Simulation summary

Formula & Space group & Functional & Magnitude of the Cu quadrupole coupling constant [MHz] & Cu NQR frequency ν$_{NQR}$ (highest line) [MHz] \\
\hline
tetragonal ThCu$_4$Al$_8$ & I4/mmm & r²SCAN & 11.1 & 6.06 \\